Computed values

## Ca2IrPtO6 [P-3m1]
LDA results
density of states within about 0.2 eV of the Fermi level: 0.593 states/eV per atom

## Co2IrNi [P4/mmm, No. 123]
r2SCAN results
density of states within about 0.2 eV of the Fermi level: 0.740 states/eV per atom
mean Fermi velocity: 3.717 10⁵ m/s
spin polarisation near the Fermi level: -43.42 %
largest spin moment on one atom: 2.125 μB

## CoPdGeSi3 [R3m, No. 160], at the lattice parameters of CoNiGeSi3
r2SCAN-L results
density of states within about 0.2 eV of the Fermi level: 0.157 states/eV per atom

## ZnAg [Fd-3m, No. 227]
r2SCAN results
density of states within about 0.2 eV of the Fermi level: 0.262 states/eV per atom

## Pd2CuSn [P4/mmm, No. 123]
HSEsol results
density of states within about 0.2 eV of the Fermi level: 0.312 states/eV per atom
mean Fermi velocity: 8.376 10⁵ m/s
shear modulus (Hill average): 56.11 GPa
Young's modulus (Hill average): 151.4 GPa
elastic constant C11: 215.2 GPa
elastic constant C12: 135.2 GPa

## CaCo2Ge2 [I4/mmm, No. 139], at the lattice parameters of CaCo2Sn2
r2SCAN+rVV10 results
remark: doubtful: a control may not isolate what it is meant to, or may not be quite as described
density of states within about 0.2 eV of the Fermi level: 0.650 states/eV per atom

## Co2Al3 [P-3m1, No. 164]
r2SCAN results
density of states within about 0.2 eV of the Fermi level: 0.756 states/eV per atom
shear modulus (Hill average): 89.71 GPa
Young's modulus (Hill average): 225.2 GPa
elastic constant C11: 269.9 GPa
elastic constant C12: 106.1 GPa
elastic constant C13: 76.54 GPa

## CrCo2PdN [P4/mmm, No. 123]
PBEsol results
density of states within about 0.2 eV of the Fermi level: 1.135 states/eV per atom
spin polarisation near the Fermi level: 4.77 %
largest spin moment on one atom: 1.686 μB